r²SCAN run on Ca2Mg5P3N2 in #139 finished: ħω_p = 2.07 eV, RMS Fermi velocity = 2.85 ×10⁵ m/s, ρλ = 34.0 ×10⁻¹⁶ Ω m², smallest principal plasma frequency = 1.39 eV, max. plasma freq. = 2.33 eV, best-axis ρλ = 27.0 ×10⁻¹⁶ Ω m²